{"formula": "ordered Hf0.5Zr0.5O2", "sg": "Pc", "case": "pair made of a fluorine-for-oxygen substitution and an yttrium-for-hafnium substitution, ordered alloy structure", "xc": "HSE06", "metastable trap level Et − Ev (-1/0) [eV]": 5.38, "metastable trap depth Ec − Et (-1/0) [eV]": 0.21, "metastable trap level Et − Ev (-2/-1) [eV]": 5.32, "metastable trap depth Ec − Et (-2/-1) [eV]": 0.26}
{"formula": "monoclinic zirconia", "case": "pair made of an aluminum-for-zirconium substitution and a scandium-for-zirconium substitution", "xc": "HSE06", "metastable trap level Et − Ev (-2/-1) [eV]": 1.22, "metastable trap depth Ec − Et (-2/-1) [eV]": 3.99}
{"formula": "monoclinic HfO2", "sg": "P21/c", "case": "S on O's site next to interstitial N", "xc": "HSE06", "remark": "S_O–N_i(+1) can rearrange into a lower defect; S_O–N_i(0) can rearrange into a lower defect; S_O–N_i can rearrange into a lower defect; a level of S_O–N_i may be missing", "metastable trap level Et − Ev (0/+1) [eV]": 3.32, "metastable trap depth Ec − Et (0/+1) [eV]": 2.37}
{"formula": "C", "sg": "Fd-3m", "case": "Mg on C's site next to Mg on C's site", "xc": "r2SCAN", "metastable trap level Et − Ev (0/+1) [eV]": 0.86, "metastable trap level Et − Ev (-1/0) [eV]": 1.69, "metastable trap level Et − Ev (-2/-1) [eV]": -0.30}
{"formula": "A-type lanthanum oxide", "case": "pair made of a nitrogen-for-oxygen substitution and hydrogen at an interstitial site", "xc": "r2SCAN", "metastable trap level Et − Ev (+3/+4) [eV]": 0.69, "metastable trap level Et − Ev (0/+1) [eV]": 0.47, "metastable trap level Et − Ev (-1/0) [eV]": 4.13, "metastable trap level Et − Ev (-2/-1) [eV]": 2.55}
{"formula": "Cu2O (cuprous oxide)", "sg": "Pn-3m", "case": "pair made of a magnesium-for-copper substitution and a sodium-for-copper substitution", "xc": "HSE06", "remark": "the host may rearrange around Mg_Cu–Na_Cu(0); the host may rearrange around Mg_Cu–Na_Cu(-1)", "metastable trap level Et − Ev (-1/0) [eV]": 1.36, "metastable trap depth Ec − Et (-1/0) [eV]": 0.67}
{"formula": "α-quartz silica", "case": "pair made of fluorine at an interstitial site and fluorine at an interstitial site", "xc": "r2SCAN", "metastable trap level Et − Ev (-2/-1) [eV]": 2.43}
{"formula": "CaF2 (calcium fluoride)", "sg": "Fm-3m", "case": "pair made of a sodium-for-calcium substitution and an yttrium-for-calcium substitution", "xc": "r2SCAN", "metastable trap level Et − Ev (-1/0) [eV]": 8.11}
{"formula": "alpha-Al2O3", "sg": "R-3c", "case": "C on Al's site next to a vacancy of O", "xc": "HSE06", "remark": "C_Al–v_O(-4) can rearrange into a lower defect; C_Al–v_O(-4) may not be converged; C_Al–v_O can rearrange into a lower defect; the host may rearrange around C_Al–v_O(-4)", "metastable trap level Et − Ev (-4/-3) [eV]": 6.77, "metastable trap depth Ec − Et (-4/-3) [eV]": 1.33}
{"formula": "anatase (titanium dioxide)", "case": "titanium vacancy defect", "xc": "HSE06", "metastable trap level Et − Ev (-2/-1) [eV]": 2.01, "metastable trap depth Ec − Et (-2/-1) [eV]": 1.64, "metastable trap level Et − Ev (-3/-2) [eV]": 2.22, "metastable trap depth Ec − Et (-3/-2) [eV]": 1.43, "metastable trap level Et − Ev (-4/-3) [eV]": 1.12, "metastable trap depth Ec − Et (-4/-3) [eV]": 2.53}
{"formula": "InGaZnO4", "sg": "P2/m", "case": "Zn on Ga's site next to a vacancy of In, an ordered alloy", "xc": "r2SCAN", "remark": "the host may rearrange around Zn_Ga–v_In(-1); Zn_Ga–v_In can rearrange into a lower defect", "metastable trap level Et − Ev (-2/-1) [eV]": 0.52}
{"formula": "monoclinic gallium oxide", "case": "pair made of an aluminum-for-gallium substitution and a native gallium interstitial", "xc": "HSE06", "metastable trap level Et − Ev (+2/+3) [eV]": 3.77, "metastable trap depth Ec − Et (+2/+3) [eV]": 0.42, "metastable trap level Et − Ev (+1/+2) [eV]": 3.49, "metastable trap depth Ec − Et (+1/+2) [eV]": 0.69}
{"formula": "h-BN", "sg": "P63/mmc", "case": "B on N's site next to Be on B's site", "xc": "HSE06", "remark": "B_N–Be_B(+3) may not be converged", "metastable trap level Et − Ev (+2/+3) [eV]": 1.41, "metastable trap depth Ec − Et (+2/+3) [eV]": 4.14}
{"formula": "zinc-blende Si0.5Ge0.5", "case": "pair made of a phosphorus-for-germanium substitution and oxygen at an interstitial site, ordered alloy structure", "xc": "HSE06", "metastable trap level Et − Ev (0/+1) [eV]": 1.08, "metastable trap depth Ec − Et (0/+1) [eV]": 0.02, "metastable trap level Et − Ev (-1/0) [eV]": 0.79, "metastable trap depth Ec − Et (-1/0) [eV]": 0.30}
{"formula": "cassiterite (tin dioxide)", "case": "carbon-for-oxygen substitution", "xc": "r2SCAN", "metastable trap level Et − Ev (+2/+3) [eV]": -0.02, "metastable trap level Et − Ev (-1/0) [eV]": 1.20}
{"formula": "beta-silicon nitride", "case": "pair made of antisite silicon on the nitrogen sublattice and oxygen at an interstitial site", "xc": "HSE06", "remark": "Si_N–O_i(+1) can rearrange into a lower defect; the host may rearrange around Si_N–O_i(+1); Si_N–O_i can rearrange into a lower defect", "metastable trap level Et − Ev (+1/+2) [eV]": 0.84, "metastable trap depth Ec − Et (+1/+2) [eV]": 4.94, "metastable trap level Et − Ev (0/+1) [eV]": 2.41, "metastable trap depth Ec − Et (0/+1) [eV]": 3.37}
{"formula": "wurtzite AlN", "sg": "P63mc", "case": "O on N's site next to O on N's site", "xc": "HSE06", "metastable trap level Et − Ev (+1/+2) [eV]": 4.37, "metastable trap depth Ec − Et (+1/+2) [eV]": 1.23, "metastable trap level Et − Ev (0/+1) [eV]": 4.15, "metastable trap depth Ec − Et (0/+1) [eV]": 1.45, "metastable trap level Et − Ev (-1/0) [eV]": 5.48, "metastable trap depth Ec − Et (-1/0) [eV]": 0.12}
{"formula": "sinoite (disilicon dinitride oxide)", "case": "pair made of an aluminum-for-silicon substitution and a nitrogen vacancy defect", "xc": "HSE06", "remark": "Al_Si–v_N can rearrange into a lower defect", "metastable trap level Et − Ev (0/+1) [eV]": 0.57, "metastable trap depth Ec − Et (0/+1) [eV]": 6.04}
{"formula": "wurtzite gallium nitride", "sg": "P63mc", "case": "pair made of a calcium-for-gallium substitution and a calcium-for-gallium substitution", "xc": "r2SCAN", "remark": "the host may rearrange around Ca_Ga–Ca_Ga(+1)", "metastable trap level Et − Ev (0/+1) [eV]": -0.17}
{"formula": "hafnon (hafnium silicate)", "case": "pair made of a titanium-for-hafnium substitution and a silicon vacancy defect", "xc": "HSE06", "remark": "the host may rearrange around Ti_Hf–v_Si(+1); a lower state of Ti_Hf–v_Si(+1) may be missing; Ti_Hf–v_Si(0) can rearrange into a lower defect; the host may rearrange around Ti_Hf–v_Si(0); Ti_Hf–v_Si can rearrange into a lower defect", "metastable trap level Et − Ev (0/+1) [eV]": 2.59, "metastable trap depth Ec − Et (0/+1) [eV]": 4.65}
{"formula": "zincite (zinc oxide)", "case": "nitrogen-for-oxygen substitution", "xc": "PBE0", "remark": "the host may rearrange around N_O(+3)", "metastable trap level Et − Ev (+2/+3) [eV]": 1.16}
{"formula": "zircon-type ZrSiO4", "case": "oxygen–silicon divacancy", "xc": "HSE06", "remark": "v_O–v_Si can rearrange into a lower defect", "metastable trap level Et − Ev (-1/0) [eV]": 2.48, "metastable trap depth Ec − Et (-1/0) [eV]": 3.97, "metastable trap level Et − Ev (-2/-1) [eV]": 2.26, "metastable trap depth Ec − Et (-2/-1) [eV]": 4.19}
{"formula": "4H-silicon carbide", "sg": "P63mc", "case": "pair made of a fluorine-for-carbon substitution and a nitrogen-for-carbon substitution", "xc": "HSE06", "remark": "F_C–N_C(+4) may not be converged", "metastable trap level Et − Ev (+3/+4) [eV]": 0.81, "metastable trap depth Ec − Et (+3/+4) [eV]": 2.33}
{"formula": "tetragonal germanium dioxide", "case": "pair made of a silicon-for-germanium substitution and an oxygen vacancy defect", "xc": "r2SCAN", "metastable trap level Et − Ev (+1/+2) [eV]": 1.80, "metastable trap level Et − Ev (0/+1) [eV]": 1.61}
{"formula": "cubic yttrium oxide", "case": "pair made of a fluorine-for-oxygen substitution and a germanium-for-yttrium substitution", "xc": "HSE06", "remark": "some electrons of F_O–Ge_Y(-4) may be the host's own; the host may rearrange around F_O–Ge_Y(-4)", "metastable trap level Et − Ev (-4/-3) [eV]": 5.42, "metastable trap depth Ec − Et (-4/-3) [eV]": 0.24}
{"formula": "zinc-blende ZnS", "sg": "F-43m", "case": "pair made of a chlorine-for-sulfur substitution and a sulfur vacancy defect", "xc": "HSE06", "metastable trap level Et − Ev (+2/+3) [eV]": 1.49, "metastable trap depth Ec − Et (+2/+3) [eV]": 1.88, "metastable trap level Et − Ev (+1/+2) [eV]": 0.69, "metastable trap depth Ec − Et (+1/+2) [eV]": 2.68}